Computed values

an O vacancy with added H and Cl near the interface of SiO2 on Si0.75Ge0.25(001) strained to Si (depth in Si₀.₇₅Ge₀.₂₅ = 0.3 Å, relative to interface 1) was studied in DFT-HSE06 (remark: one site in one model; not checked against measurements), where its E_pass with H₂ and Cl₂ molecules, EF at midgap of Si₀.₇₅Ge₀.₂₅, negative means exothermic equals -1.79 eV and its passivation reaction energy (negative if exothermic) from HCl (Fermi level at mid-gap of Si0.75Ge0.25) equals -0.81 eV.